First-principles data

Task: estimate the DFT (r2SCAN) result for Ca5Sn3H in Fmmm.
Answer: lattice parameter a 11.56 Å, length of lattice vector b 11.56 Å and unit cell dimension c 14.90 Å

Q: What does hybrid DFT (HSE06) give for a neutral missing ruthenium atom (6-fold site) in La8Ru3Pt2 in P-1, triclinic (26-atom cell, μi = μi(pure element)) (remark: doubtful: it includes the strain energy of another functional's geometry)?
A: The formation energy E_f is 0.52 eV.

Q: What does hybrid DFT (HSE06) give for bromine replacing sulfur (site 7 of 12) in GeS2 in Pc, monoclinic (on 1 of 24 sublattice sites) (remark: doubtful: a missing or small moment may come from starting with too little spin, or none)?
A: The theoretical widest gap in the density of states around EF is 1.697 eV, the theoretical highest occupied to lowest unoccupied eigenvalue gap is 0.000 eV, the total spin moment ms of the cell is 0.000 μB and the maximum site-projected spin moment is 0.000 μB.
Measurements on undoped GeS2 (phase not stated) find a band gap of 3.4 eV.

Q: What does hybrid DFT (HSE06) give for scandium replacing strontium (site 3 of 5) in ordered Sr1.25Ca0.75Si in Pm, monoclinic (on 1 of 10 sublattice sites)?
A: The theoretical widest gap in the density of states around EF is 0.642 eV and the theoretical highest occupied to lowest unoccupied eigenvalue gap is 0.000 eV.

Task: estimate the r2SCAN+D3(BJ)-ATM result for Rb2MgCdF6 (1 1 0) in Fm-3m, cubic (film 9.0 angstroms in thickness).
Answer: theoretical energy gap 3.36 eV

Task: estimate the optB88-vdW result for TaNb4N5 in Cm (remark: doubtful: it includes the strain energy of another functional's geometry).
Answer: heat of formation -1.34 eV/atom

Q: What does DFT (r2SCAN) give for a neutral C interstitial in SnGe2C in P-6m2 (32-atom cell)?
A: The max. displacement of host atoms is 0.575 Å.

Task: estimate the DFT (r2SCAN) result for Na2Sc2TiSn3O12 in R3.
Answer: E_mix (ref. NaScTi2O6 and NaScSn2O6, both R3) 2.602 meV/atom